First-principles data

We ran WC on Ga5AlN6 (P3m1) and found that its atomic volume is 11.4 Å³/atom. We ran MACE-MPA-0 (machine-learned potential) on ordered Mg0.2Zn0.8O (R-3m) and found that its atomic volume is 10.1 Å³/atom. We ran EAM (force field) on ordered W0.5Mo0.5Al5 (P312) (+1% uniaxial strain along [11-20]) and found that its atomic volume is 17.0 Å³/atom. We ran DFT-PBE on ordered NiGe0.25Si0.75 (Pm) (-0.8% uniaxial strain along [001]) and found that its atomic volume is 12.6 Å³/atom. When Ta2VC3 (Immm) (+1.2% biaxial strain in the (100) plane) is calculated with DFT-PBEsol, the atomic volume is 10.5 Å³/atom. We ran DFT-PBEsol on Ga5SbN4As2 (P3m1) and found that its atomic volume is 15.1 Å³/atom. We ran DFT-PBE on MgY2Te4 (P-6m2) (+1% biaxial strain in the (0001) plane) and found that its atomic volume is 41.4 Å³/atom. When Cs3CoF6 (Fm-3m) is calculated with SevenNet-l3i5+D3(BJ) (machine-learned potential) (remark: not the ground state), the atomic volume is 20.2 Å³/atom. We ran CHGNet 0.3.0 (machine-learned potential) on Ca2TiGeO6 (P4/mmm) and found that its atomic volume is 11.3 Å³/atom. We ran PET-OMAD-S (machine-learned potential) on NaAuRe2O8 (I-4) (at 3 GPa) and found that its atomic volume is 12.9 Å³/atom. When BaSrIrO4 (I4mm) (-2% biaxial strain in the (001) plane) is calculated with SevenNet-0 (machine-learned potential), the atomic volume is 14.8 Å³/atom. When TaNbMn2Ru4 (R-3m) (-3% biaxial strain in the (0001) plane) is calculated with DFT-PBE, the atomic volume is 14.3 Å³/atom.